DFT results

TASK gives the (11-20) surface of TaAlN2 [P3m1] (9.3 Å film) an E_vac − E_CBM of 2.4 eV. r²SCAN predicts that the (100) surface of PbClI [P4/nmm] (11.8 Å film) has an E_vac − E_CBM of 4.0 eV. SCAN+rVV10 gives a (010)-oriented surface of Pb₃S₄Sn [P2₁/m] (8.3 Å thick film) an E_vac − E_CBM of 3.3 eV. r²SCAN predicts that a slab cut parallel to the (110) plane of AuBa₂Sb (≈12-Å-thick layer, indices in the ordered crystal's lattice basis) has an E_vac − E_CBM of 2.4 eV. LDA predicts that the (001) surface of CsTlF2 [C2/m] (10.8 Å film) has an E_vac − E_CBM of 2.0 eV. PBEsol predicts that a (100)-oriented surface of IrO₄Ta [C2/m] (17.8 Å thick film) has an E_vac − E_CBM of 5.7 eV. rev-vdW-DF2 predicts that substitutional Te on the Se site (Te_Se) in a sheet of MgPSe₃ (1/24 substitution) has an E_vac − E_CBM of 4.0 eV. rMS-RPBEl predicts that a (010)-oriented surface of Cd₂MgTe₃ [Cc] (20.6 Å thick film) has an E_vac − E_CBM of 3.6 eV. LDA gives a (110)-oriented surface of BrI₄Na₅ [I4/mmm] (12.7 Å thick film) an E_vac − E_CBM of 2.8 eV. r2SCAN+D3(BJ) gives the (11-20) surface of RbLuO2 [P63/mmc] (5.1 Å film) an E_vac − E_CBM of 1.2 eV. rMS-RPBEl predicts that the (100) surface of Pd3Zn2O8 [C2/m] (9.4 Å film) has an E_vac − E_CBM of 4.7 eV. r²SCAN gives a (101̄1)-oriented surface of BaBi₂Zn₂ [P3̄m1] (10.8 Å thick film) an E_vac − E_CBM of 3.5 eV. HSE06 gives a (112̄0)-oriented surface of In₂P₂Sr [R3̄m] (6.1 Å thick film) an E_vac − E_CBM of 3.5 eV. TASK gives substitutional Y on the Sc site (Y_Sc) in a sheet of Sc₂Se₃ (1/14 substitution) an E_vac − E_CBM of 4.4 eV. SCAN predicts that a (100)-oriented surface of BrCl₂RbSr [P4/mbm] (11.4 Å thick film) has an E_vac − E_CBM of 1.9 eV. HSE12s predicts that a (101̄1)-oriented surface of Ca₅Pb₃ [P6₃/mcm] (10.4 Å thick film) has an E_vac − E_CBM of 2.8 eV. HSE06 predicts that a (112̄0)-oriented surface of BInSb₂ [P3m1] (6.1 Å thick film) (remark: doubtful: this k-mesh is coarse for a metal) has an E_vac − E_CBM of 3.7 eV. LDA gives a (112̄0)-oriented surface of Ba₂Cl₂PTl [P6̄m2] (8.9 Å thick film) an E_vac − E_CBM of 2.7 eV. N12 gives a (110)-oriented surface of GaI₅Na₄ [C2/m] (8.6 Å thick film) an E_vac − E_CBM of 2.1 eV. AM05 predicts that a (110)-oriented surface of HfO₆V₂ [C2/m] (9.7 Å thick film) has an E_vac − E_CBM of 4.1 eV. PBEsol gives a (100)-oriented surface of Al₂InP₂Sb [I4̄m2] (8.2 Å thick film) an E_vac − E_CBM of 4.2 eV. HSE06 predicts that a sheet of ZrS2 has an E_vac − E_CBM of 5.1 eV. PBEsol gives a (001)-oriented surface of β-AlH₄Li (5.2 Å thick film) an E_vac − E_CBM of 2.3 eV. HISS predicts that an atomically thin sheet of C₂N₂H₅Cl [Cmc2₁] (thickness of 3 layers) (remark: doubtful) has an E_vac − E_CBM of 3.3 eV.